Simulation summary

## hexagonal V$_2$Ir$_3$Pt$_3$ in P$\bar{6}$m2, Mo substituting for vanadium (site 2 of 2), site fraction 1/6
PBEsol results
density of states within about 0.4 eV of the Fermi energy: 0.894 states/eV per atom

## trigonal SrMgAl$_3$Si in P3m1
WC results
density of states within about 0.4 eV of the Fermi energy: 0.361 states/eV per atom

## tetragonal AuCu$_2$Zn in P4/mmm, Li substituting for Zn, site fraction 1/8
r2SCAN results
density of states within about 0.4 eV of the Fermi energy: 0.286 states/eV per atom

## triclinic Co$_2$Ni$_3$Ru$_3$Ge$_2$Si$_6$ in P1
r2SCAN results
density of states within about 0.4 eV of the Fermi energy: 0.332 states/eV per atom
mixing enthalpy with respect to R3 CoNi$_3$GeSi$_3$ and R3 CoRu$_3$GeSi$_3$: -41.02 meV atom⁻¹